Al3Ir (P63/mmc), Ir vacancy / PBEsol + transition-state theory with r²SCAN vibrations (remark: the same calculation in r2SCAN missed its lab check on diffusion in compounds; a lower path may exist; may depend on the cell's size; may not be converged with the cell's size; the crystal distorts easily, so it may depend on the cell) / log10 D_defect (cm²/s) at 300 °C, in-plane (⊥ c): -26.6
Pd(ads) on the MnP-type PdSi(001) surface (Si termination), ideal surface with the energetically preferred termination / PBEsol + transition-state theory with r²SCAN vibrations (remark: the same calculation in r2SCAN missed its lab check on pure metals' adatoms; its lowest form is 2 × Si vacancy plus 2 × Si adatom plus Pd adatom; a lower path may exist; a lower form of the defect may exist; may depend on the cell's size; this ideal face wouldn't be stable in equilibrium) / log10 of the defect diffusion coefficient in cm²/s at 300 °C perpendicular to [010]: -17.4
La(ads) on the ThSi₂-type LaSi₂(101) surface (Si termination), most stable of the surface-atom displacements tried in the original surface cell / RPBE + transition-state theory with r²SCAN vibrations (remark: the same calculation in r2SCAN missed its lab check on pure metals' adatoms; its lowest form is La on Si's site plus Si adatom; a lower path may exist; this form of the face wouldn't be stable in equilibrium) / log10 D_defect (cm²/s) at 300 °C, ∥ [010]: -9.6 / log10 surface mass diffusivity δD [cm³/s], stoichiometric crystal, [010] direction, 100 °C: -37.2 / log10 surface mass diffusivity δD [cm³/s], stoichiometric crystal, [010] direction, 300 °C: -27.8 / log10 surface mass diffusivity δD [cm³/s], stoichiometric crystal, [010] direction, 400 °C: -25.2
MoSi₂ (I4/mmm), Mo self-interstitial (Moᵢ) / PBEsol + transition-state theory with r²SCAN vibrations (remark: the same calculation in r2SCAN missed its lab check on diffusion in compounds; its lowest form is Mo on Si's site plus Si interstitial; a lower path may exist) / log10(D_defect,c / cm² s⁻¹) at 300 °C: -21.4